{"compound": "Na2Au3", "system": "thin (100)-oriented layer, ca. 7 Å thick, outermost gold exchanged for palladium", "method": "GGA-PBEsol", "remark": "doubtful", "density of states within about 0.2 eV of the Fermi level [states/eV per atom]": 0.540}
{"compound": "(100)-oriented tetragonal diplatinum silicide surface", "system": "4.0 Å slab", "method": "GGA-PBE", "density of states within about 0.2 eV of the Fermi level [states/eV per atom]": 0.437}